Calculated properties

Q: What does DFT-PBEsol give for SrAl2S4 in I422 (+1.6% biaxial strain in the (110) plane)?
A: The strain energy per atom is 3.428 meV atom⁻¹ and the average in-plane stress (tensile positive) is 1.476 GPa.

Q: What does PBEsol+D3(BJ) give for ordered MgSnP1.5As0.5 in C2 (+2.25% biaxial strain parallel to (001), zero out-of-plane strain)?
A: The strain energy per atom is 10.58 meV atom⁻¹ and the average in-plane stress (tensile positive) is 2.914 GPa.

Task: estimate the DFT-r2SCAN result for Hg2GeTe4 in I-4 (+1.12% shear strain between [001] and [100]).
Answer: strain energy per atom 0.234 meV atom⁻¹ and shear stress σs 0.201 GPa

Task: estimate the r2SCAN+D3(BJ) result for SnS2 in Fd-3m (shear strain of +5.4% between the [001] and [110] directions).
Answer: strain energy per atom 8.560 meV atom⁻¹ and shear stress σs 2.197 GPa

Task: estimate the DFT-HSE06 result for CaAg3Ga2 in Cmmm (+2% biaxial strain in the (001) plane) (remark: doubtful).
Answer: strain energy per atom 6.230 meV atom⁻¹

Q: What does DFT (LDA) give for tetragonal SrC2 in I4/mmm (+1% biaxial strain in the (100) plane, other dimensions held)?
A: The strain energy per atom is 1.481 meV atom⁻¹ and the average in-plane stress (tensile positive) is 1.645 GPa.

Task: estimate the HSEsol result for PtAu2 in C2/m (uniaxial strain ε = +2.4% along [100]) (remark: doubtful).
Answer: strain energy per atom 1.970 meV atom⁻¹

Task: estimate the DFT-r2SCAN result for ordered PbS0.25Te0.75 in C2/m (uniaxial strain ε = -1.5% along [010]).
Answer: strain energy per atom 1.197 meV atom⁻¹ and stress along the uniaxial loading direction (positive for tension) -0.783 GPa

Q: What does r2SCAN+D4 give for NaH3N3C3O3Cl in R3m (-1.5% (0001) biaxial strain)?
A: The strain energy per atom is 1.261 meV atom⁻¹ and the average in-plane stress (tensile positive) is -1.042 GPa.

Q: What does DFT-PBEsol give for ordered Rb0.5K0.5BrF in Cmcm (+3% biaxial strain parallel to (100), zero out-of-plane strain)?
A: The strain energy per atom is 7.815 meV atom⁻¹ and the average in-plane stress (tensile positive) is 1.514 GPa.

Task: estimate the PET-OMAD-S (machine-learned potential) result for ordered BaTe0.6S0.2Se0.2 in Cm (shear strain of +1.8% between the [001] and [010] directions).
Answer: strain energy per atom 1.023 meV atom⁻¹ and shear stress σs 0.481 GPa

Q: What does DFT-PBEsol give for InCl in Cmcm (+1.5% biaxial strain parallel to (001), zero out-of-plane strain)?
A: The strain energy per atom is 1.545 meV atom⁻¹ and the average in-plane stress (tensile positive) is 0.567 GPa.

Q: What does PET-OMAD-S (machine-learned potential) give for Hf4RhIn in P4/mmm (+2.4% biaxial strain in the (001) plane, other dimensions held)?
A: The strain energy per atom is 17.90 meV atom⁻¹ and the average in-plane stress (tensile positive) is 5.728 GPa.

Q: What does vdW-DF-cx give for ordered Sc0.75Al0.25N in I4/mmm (+1% biaxial strain parallel to (001), zero out-of-plane strain)?
A: The strain energy per atom is 3.062 meV atom⁻¹ and the average in-plane stress (tensile positive) is 4.846 GPa.

Q: What does PBEsol+D3(BJ) give for ZnTe in F-43m (+1.2% uniaxial strain along [001])?
A: The strain energy per atom is 0.443 meV atom⁻¹ and the stress along the uniaxial loading direction (positive for tension) is 0.451 GPa.

Q: What does DFT-PBEsol give for Zn4SeS2Te in Cm (+2.4% uniaxial strain along [100])?
A: The strain energy per atom is 3.068 meV atom⁻¹ and the stress along the uniaxial loading direction (positive for tension) is 1.874 GPa.

Q: What does DFT-r2SCAN give for Sr3Sc2O6 in I4/mmm (+2.4% biaxial strain parallel to (001), zero out-of-plane strain) (remark: doubtful: two programs disagree under PBEsol)?
A: The strain energy per atom is 14.49 meV atom⁻¹.

Task: estimate the BEEF-vdW result for CuPt-type In0.5Ga0.5P (+2% (10-10) biaxial strain).
Answer: strain energy per atom 7.506 meV atom⁻¹ and average in-plane stress (tensile positive) 2.520 GPa

Task: estimate the DFT-r2SCAN result for delafossite AgAlO2 in R-3m (+0.75% (10-10) biaxial strain).
Answer: strain energy per atom 1.586 meV atom⁻¹ and average in-plane stress (tensile positive) 3.203 GPa

Task: estimate the DFT-r2SCAN result for cubic diamond (C) (+3% biaxial strain parallel to (110), zero out-of-plane strain).
Answer: strain energy per atom 37.81 meV atom⁻¹ and average in-plane stress (tensile positive) 33.55 GPa

Q: What does r2SCAN+D3(BJ) give for GeBiTe2Se in C2 (+1% biaxial strain parallel to (001), zero out-of-plane strain)?
A: The strain energy per atom is 1.650 meV atom⁻¹ and the average in-plane stress (tensile positive) is 0.805 GPa.

Q: What does DFT-r2SCAN give for 4H-ZnS (uniaxial strain ε = +2% along [11-20])?
A: The strain energy per atom is 2.299 meV atom⁻¹ and the stress along the uniaxial loading direction (positive for tension) is 1.870 GPa.

Task: estimate the DFT-HSE06 result for PtNi5 in P-6m2 (+1.5% biaxial strain in the (0001) plane, other dimensions held) (remark: doubtful).
Answer: strain energy per atom 4.705 meV atom⁻¹ and average in-plane stress (tensile positive) 5.945 GPa

Q: What does DFT-r2SCAN give for super-Cmcm InSb (uniaxial strain ε = +2.4% along [001]) (remark: doubtful)?
A: The strain energy per atom is 1.375 meV atom⁻¹.

Task: estimate the rVV10+SOC result for InGa3PSb3 in P3m1 (+2% uniaxial strain along [0001]).
Answer: strain energy per atom 3.335 meV atom⁻¹ and stress along the uniaxial loading direction (positive for tension) 1.790 GPa

Task: estimate the PET-OMat-S (machine-learned potential) result for CrIr3 in Pm-3m (+1.5% biaxial strain in the (110) plane, other dimensions held).
Answer: strain energy per atom 14.42 meV atom⁻¹ and average in-plane stress (tensile positive) 10.65 GPa

Task: estimate the DFT-PBEsol result for Ti2PtNiGe2 in R3m (uniaxial strain ε = -1% along [0001]).
Answer: strain energy per atom 1.154 meV atom⁻¹ and stress along the uniaxial loading direction (positive for tension) -2.319 GPa

Q: What does DFT (LDA) give for AlAs in P4_2/mnm (uniaxial strain ε = -1.2% along [110])?
A: The strain energy per atom is 0.751 meV atom⁻¹ and the stress along the uniaxial loading direction (positive for tension) is -0.813 GPa.

Q: What does DFT-r2SCAN give for GaAl2N3 in I-4m2 (+2.4% uniaxial strain along [100])?
A: The strain energy per atom is 5.878 meV atom⁻¹ and the stress along the uniaxial loading direction (positive for tension) is 7.333 GPa.

Task: estimate the CHGNet 0.3.0 (machine-learned potential) result for Cd3PBrI2 in Pm (uniaxial strain ε = +0.75% along [010]).
Answer: strain energy per atom 0.105 meV atom⁻¹ and stress along the uniaxial loading direction (positive for tension) 0.113 GPa

Q: What does r2SCAN+D3(BJ) give for ordered In0.75Ga0.25Se0.5S0.5 in R3m (-1% (0001) biaxial strain)?
A: The strain energy per atom is 1.735 meV atom⁻¹ and the average in-plane stress (tensile positive) is -1.056 GPa.

Q: What does rev-vdW-DF2 give for orthorhombic LaTaO4 (uniaxial strain ε = -1% along [010])?
A: The strain energy per atom is 0.461 meV atom⁻¹ and the stress along the uniaxial loading direction (positive for tension) is -1.166 GPa.